Calculated properties

amorphous SiO2 on amorphous InGaZnO4, Ga atom (bonded to 4 O at 1.83 to 1.90 Å; 2.4 Å from the defect's centre; 6.0 Å into the amorphous InGaZnO4 from the other interface) at an O vacancy with added H (charge +3; 6.3 Å into the amorphous InGaZnO4 from the interface) in a stack by PBEsol ΔSCF on HSE06 geometries (remark: atoms' shifts narrowly missed their lab check; one small model of the interface; includes a wider rearrangement of the stack; an unsure alignment; atoms move off their sites; the passivant doesn't stay bonded at the defect) => E$_B$ − ⟨E$_B$⟩ for Ga 2p (average taken inside the amorphous InGaZnO$_4$ without the defect) 0.56 eV, gallium 2p chemical shift excluding final-state screening, referred to the average photoemission line inside the amorphous InGaZnO$_4$ film without the defect 0.58 eV, Ga 2p binding energy shift arising from final-state effects, relative to the average line inside the amorphous InGaZnO$_4$ in the absence of the defect -0.02 eV